First-principles data

Within SevenNet-l3i5+D3(BJ) (machine-learned potential), CuSbF2Br2 [Pmn21] is found to have a volume of 19.7 Å³/atom.